First-principles data

Ag₂Co₂SiGe₃ (Pm, #6) was studied in PBEsol, where its mean distance from Si to its 2 nearest neighbours equals 2.274 Å and its mean distance from Ge to its 2 nearest neighbours equals 2.360 Å.